(101) surface of α-cristobalite SiO2 with 4.9 Q³ silanols/nm², band of the Si-O stretch of O bonded to Al and Si (mixed with the Al-O stretch of O bonded to Al and Si; one mode per cell) at the reacting site after the step O-SiMe3* + AlMe3 → O-AlMe2* + SiMe4 (earlier: SiMe3(NMe2) binds at O-H and loses NMe2 as HNMe2), supercell cross-section 1.6 nm²; r2SCAN+rVV10 (remark: such values missed their lab check in r2SCAN+rVV10; the product may have lower forms); harmonic wavenumber 1089 cm-1; harmonic wavenumber with D in place of H 1091 cm-1